Calculated properties

LaBiAl2O6 [P4/mmm] by SevenNet-0 (machine-learned potential) => shear modulus (Hill average) 108.1 GPa, Young's modulus (Hill average) 274.3 GPa, elastic constant C11 309.8 GPa, elastic constant C12 136.3 GPa, elastic constant C13 138.8 GPa, elastic constant C33 331.9 GPa
Ti [Fm-3m] by GFN1-xTB (tight binding) => shear modulus (Hill average) 60.69 GPa, Young's modulus (Hill average) 160.7 GPa, elastic constant C11 220.2 GPa, elastic constant C12 117.5 GPa, elastic constant C44 67.84 GPa, Poisson's ratio (Hill average) 0.324; vs experiment: Ti (P63/mmc): shear modulus 43.8 GPa (293 K), Young's modulus 106 GPa (99.8-99.9% pure), Poisson's ratio 0.321 (293 K)